tetragonal AlAs2Ga in P-4m2, tetragonal, +0.8% biaxial strain in the (001) plane by HSE06@PBE → theoretical band gap 1.8 eV